DFT results

Within PET-OMAD-S (machine-learned potential), Ti₄CAs₂N (space group P3̄m1, no. 164) is found to have a ΔE_f of -1.23 eV/atom.
Within DFT-PBEsol, TiZnBaSe₄ (space group P4/nbm, no. 125) is found to have a ΔE_f of -1.24 eV/atom.
OsSi4Sb4 (space group P1) was studied in r2SCAN+SOC (remark: doubtful: it includes the strain energy of another functional's geometry), where its ΔE_f equals 0.06 eV/atom.
Within MACE-MPA-0 (machine-learned potential), Au4AgIn (space group C2/m) is found to have a ΔE_f of -0.10 eV/atom.
BiGaSe3 (space group R3m) was studied in PET-OMAD-S+D3(BJ) (machine-learned potential), where its ΔE_f equals -0.38 eV/atom.
Cu2Ag5 (space group C2/m) was studied in PET-OMat-S (machine-learned potential), where its ΔE_f equals 0.08 eV/atom.
Within MS0, NiCeO₃ (space group R3̄c, no. 167) is found to have a ΔE_f of -2.42 eV/atom.
ZnIn₂Hf (space group I4̄m2, no. 119) was studied in DFT-r2SCAN, where its ΔE_f equals -0.08 eV/atom.
Within DFT (LDA), AgLiY₂Sr₂Se₆ (space group Amm2, no. 38) (remark: doubtful: it includes the strain energy of another functional's geometry) is found to have a ΔE_f of -1.69 eV/atom.
Within r2SCAN+rVV10, Pt5Tl (space group Cmmm) (remark: doubtful: it includes the strain energy of another functional's geometry) is found to have a ΔE_f of -0.02 eV/atom.
YCuPb5 (space group P4/mmm) was studied in PET-OMat-S (machine-learned potential), where its ΔE_f equals -0.06 eV/atom.
Ag₃Ni₂La (space group P6/mmm, no. 191) was studied in DFT-r2SCAN, where its ΔE_f equals -0.07 eV/atom.
TiW2Sn (space group Ama2) was studied in DFT-HSE06 (remark: doubtful: it includes the strain energy of another functional's geometry), where its ΔE_f equals 0.01 eV/atom.
Hg₂Ca₃SrGe₂ (space group P4̄m2, no. 115) was studied in MACE-MPA-0 (machine-learned potential), where its ΔE_f equals -0.58 eV/atom.
Within PET-OMAD-S (machine-learned potential), Pt₄VHf₃ (space group I4mm, no. 107) is found to have a ΔE_f of -0.73 eV/atom.
CuAgTi (space group I4mm, no. 107) was studied in DFT-r2SCAN, where its ΔE_f equals 0.01 eV/atom.